Simulation summary

Calculations on the gas-phase dissociation Te(OMe)⁺ → Te⁺ + OCH3 with ωB97M-V//ωB97X-D3(BJ) (remark: not checked against measurements) yield an energy change on dissociation at 0 K of 2.71 eV.
With ωB97M-V//ωB97X-D3(BJ), we obtain for ZrCl4(CO)⁻(g) → ZrCl4⁻(g) + CO(g) (remark: not checked against measurements) an energy change on dissociation at 0 K of 0.56 eV.
With ωB97M-V//ωB97X-D3(BJ), we obtain for Br⁻ formation from gas-phase HfClBr3⁻ by neutral loss of HfClBr2 (remark: not checked against measurements) an energy change on dissociation at 0 K of 2.54 eV.
Calculations on the gas-phase dissociation iPrCpH⁺ → C8H11 (SMILES C[C](C)C1=CC=CC1) + H⁺ (parent molecule: 1-isopropylcyclopentadiene) with ωB97M-V//ωB97X-D3(BJ) (remark: not checked against measurements) yield an energy change on dissociation at 0 K of 8.94 eV.
With ωB97M-V//ωB97X-D3(BJ), we obtain for the gas-phase dissociation In(CF3)3⁻ → In(CF3)2⁻ + CF3 (remark: not checked against measurements) an energy change on dissociation at 0 K of 2.02 eV.
With ωB97M-V//ωB97X-D3(BJ), we obtain for the gas-phase dissociation MoCl5(NHMe)⁻ → MoCl5 + NHMe⁻ (remark: not checked against measurements; far from the other functionals) an energy change on dissociation at 0 K of 5.41 eV.
Calculations on the gas-phase dissociation CF3C≡CF⁺ → C3F3 + F⁺ (parent molecule: tetrafluoropropyne) with ωB97M-V//ωB97X-D3(BJ) (remark: not checked against measurements) yield an energy change on dissociation at 0 K of 10.93 eV.
With ωB97M-V//ωB97X-D3(BJ), we obtain for the gas-phase dissociation Ru(allyl)I(CO)3⁺ → RuI(CO)3⁺ + allyl (remark: not checked against measurements) an energy change on dissociation at 0 K of 2.53 eV.
Calculations on the gas-phase dissociation MgEt(NH2)⁻ → Mg(NH2)⁻ + C2H5 with ωB97M-V//ωB97X-D3(BJ) (remark: not checked against measurements) yield an energy change on dissociation at 0 K of 1.47 eV.
With ωB97M-V//ωB97X-D3(BJ), we obtain for the gas-phase dissociation In(CH2tBu)Cl2⁻ → In(CH2tBu)Cl⁻ + Cl (remark: not checked against measurements) an energy change on dissociation at 0 K of 3.47 eV.
With ωB97M-V//ωB97X-D3(BJ), we obtain for the gas-phase dissociation AlFCl⁺ → AlCl⁺ + F (remark: not checked against measurements) an energy change on dissociation at 0 K of 5.61 eV.
With ωB97M-V//ωB97X-D3(BJ), we obtain for cleavage of free PO2Cl⁺ into PO2 and Cl with the charge retained on the Cl fragment (remark: not checked against measurements) an energy change on dissociation at 0 K of 4.43 eV.